Crystal; Symmetry; Method; Result
hexagonal Ni3CaO6; P63/m; r2SCAN+U+rVV10; incompressibility 123 GPa
tetragonal Hf9GeSi4; I4/mcm; DFT-r2SCAN; incompressibility 146 GPa
hexagonal Cu5NiCa6As6; P-62m; DFT-HSE06; magnetization M 0.02 μ_B/atom
hexagonal V2CrTe3; P63/mcm; r2SCAN+rVV10; E_f -0.52 eV atom⁻¹